crystal; symmetry; case; functional; remark; result
monoclinic Zr10FeSb5; C2; neutral Sb monovacancy (next to 2 Fe and 8 Zr), supercell of 32 atoms; r2SCAN; doubtful; net magnetic moment of the simulation cell (spin only) 3.792 μB
hexagonal TiAl2; P63/mmc; (10-10) slab, slab thickness = 4.4 Å; HSEsol; -; N(E) within ~0.2 eV of E_F 0.575 states/eV per atom
rhombohedral Sn2SSe3; R-3m; 2D sheet, 1 monolayer; MS-B86bl; -; conduction band minimum below the vacuum level 5.1 eV
K2NiF4-type C2S; -; Si-site vanadium, 1-in-9 replacement; r2SCAN; -; substitution energy E_sub 0.9 eV